Computed values

[DFT (r2SCAN)] Al3BN2P2 (P-4m2), at 12 GPa: change in volume = -6.491 %
[DFT (r2SCAN)] AgCu5 (P4/mmm), at 20 GPa: change in volume = -9.841 %
[DFT (r2SCAN)] PtCoO2 (R-3m), at 15 GPa: change in volume = -5.055 %
[DFT (r2SCAN)] calcite-type ZnCO3, at 4.5 GPa: change in volume = -3.150 %